First-principles data

* MoW$_{2}$NbS$_{8}$ (space group P$\bar{6}$m2, hexagonal): GFN1-xTB (tight binding) C33 88.13 GPa, C44 7.19 GPa
* L10 PdPt: PBE C33 258.5 GPa, C44 73.18 GPa
* Mg2PBr (space group P3m1): PBE C33 95.90 GPa, C44 7.95 GPa, ν$_{H}$ 0.325, polycrystalline longitudinal elastic wave velocity v$_{l}$ 5.053 km/s, v$_{t}$ (polycrystal) 2.575 km/s, Debye characteristic temperature from elastic data 300.4 K
* CdTiO3 (space group R3c): r²SCAN C33 179.3 GPa, C44 56.25 GPa, ν$_{H}$ 0.305, polycrystalline longitudinal elastic wave velocity v$_{l}$ 6.265 km/s, v$_{t}$ (polycrystal) 3.319 km/s, Debye characteristic temperature from elastic data 492.1 K; vs expt.: CdTiO3 (perovskite structure, Pnma): longitudinal speed of sound = 7.22 km/s (polycrystal, bulk density 6.331 g/cm3), transverse speed of sound = 3.94 km/s (polycrystal, bulk density 6.11 g/cm3)
* GaInN$_{2}$ (space group P3m1, trigonal): PBE C33 284.8 GPa, C44 59.13 GPa, ν$_{H}$ 0.285, calculated Vickers hardness (empirical relation) 10.48 GPa, polycrystalline longitudinal elastic wave velocity v$_{l}$ 6.035 km/s, v$_{t}$ (polycrystal) 3.307 km/s
* InSc$_{2}$YP$_{4}$ (space group I4/mmm, tetragonal): PBEsol C33 181.9 GPa, C44 39.56 GPa, ν$_{H}$ 0.272, polycrystalline longitudinal elastic wave velocity v$_{l}$ 6.091 km/s, v$_{t}$ (polycrystal) 3.407 km/s, Debye characteristic temperature from elastic data 416.3 K
* wurtzite MgTe: revPBE C33 53.54 GPa, C44 10.87 GPa, ν$_{H}$ 0.330, polycrystalline longitudinal elastic wave velocity v$_{l}$ 3.686 km/s, v$_{t}$ (polycrystal) 1.855 km/s, Debye characteristic temperature from elastic data 188.8 K
* K2TaNbSe6 (space group P4/mmm): LDA C33 148.4 GPa, C44 22.00 GPa, ν$_{H}$ 0.316, polycrystalline longitudinal elastic wave velocity v$_{l}$ 4.664 km/s, v$_{t}$ (polycrystal) 2.421 km/s, Debye characteristic temperature from elastic data 275.2 K
* In$_{2}$ClBr (space group R$\bar{3}$m, rhombohedral): PBEsol C33 22.73 GPa, C44 13.08 GPa, ν$_{H}$ 0.381, polycrystalline longitudinal elastic wave velocity v$_{l}$ 2.579 km/s, v$_{t}$ (polycrystal) 1.129 km/s, Debye characteristic temperature from elastic data 119.0 K
* ZnCdTe$_{2}$ (space group P$\bar{4}$m2, tetragonal): LDA C33 69.54 GPa, C44 27.53 GPa, ν$_{H}$ 0.326, polycrystalline longitudinal elastic wave velocity v$_{l}$ 3.584 km/s, v$_{t}$ (polycrystal) 1.822 km/s, Debye characteristic temperature from elastic data 196.7 K
* Al$_{4}$PAs$_{2}$Sb (space group P3m1, trigonal): PBE C33 136.9 GPa, C44 29.61 GPa, ν$_{H}$ 0.261, calculated Vickers hardness (empirical relation) 5.509 GPa, polycrystalline longitudinal elastic wave velocity v$_{l}$ 5.681 km/s, v$_{t}$ (polycrystal) 3.231 km/s
* Sr2TiPbO6 (space group P4/mmm): PBEsol C33 283.2 GPa, C44 68.23 GPa